Simulation summary

Q: What does PBEsol+DMFT at 600 K with a fixed double counting, paramagnetic give for VFeAs2 in Pmn21 (double counting: fixed, kelvin: 600)?
A: The paramagnet's gap by DMFT is 0.0 eV, the mass enhancement by DMFT is 2.3, the electronic heat capacity coefficient γ by DMFT, per formula unit is 29.2 mJ/(mol K²), the paramagnet's largest lasting local moment along one axis by DMFT is 1.2 μB and the largest instantaneous local moment along one axis by DMFT is 2.04 μB.